Al<sub>3</sub>Cu (P4/mmm, no. 123), (110) surface plane, 3.9-Å-thick slab by EAM (force field) => E<sub>surf</sub> 1.2 J m-2